DFT results

compound & case & method & remark & thermodynamically stable charge state with E$_F$ at the 4H-SiC valence band maximum [e] & thermodynamically stable charge state with the Fermi level at the 4H-SiC CBM [e] \\
\hline
interstitial H near the interface of SiO2 on the polar faces of 4H-SiC (model 3) & 5.0 Å into the amorphous SiO2 from interface 1, the Si face, (0001), of 4H-SiC against SiO2, bonded to 1 O at charge +1, bonded to 1 Si at charge -1 & hybrid DFT (HSE06) & one site in one model; shallow levels aren't counted & 1 & -1 \\